Q: What does hybrid DFT (HSE06) give for the molybdenum–vacancy complex (Mo_In–v_In) in bixbyite indium sesquioxide (space group Ia-3) (charge +1, spin 1/2, on the In site with 6 O at a mean 2.18 Å and the In site with 6 O at a mean 2.19 Å, about C1 symmetry, nucleus: Mo with 6 O at 1.75 to 2.20 Å, part of the defect, 5.45 Å from the atom with the most spin) (remark: this charge is never the stable one)?
A: The ∫(ρ↑ − ρ↓) dV over the atom's Voronoi cell is 0.000 electrons.